Simulation summary

## GaAlAsSb [Pmm2]
LDA results
remark: doubtful: it includes the strain energy of another functional's geometry
energy of formation: -0.24 eV/atom